Calculated properties

Task: estimate the ωB97M-V//ωB97X-D3(BJ) result for the gas-phase dissociation Ru(dmpd)2 → Ru(dmpd) + dmpd (dmpd: 2,4-dimethylpentadienyl) (remark: not checked against measurements).
Answer: bond dissociation energy at 0 K 4.73 eV

Task: estimate the CCSD(T)//ωB97X-D3(BJ) result for Br atom loss from gaseous SiFBr3 to form SiFBr2 (remark: not checked against measurements).
Answer: bond dissociation energy at 0 K 3.92 eV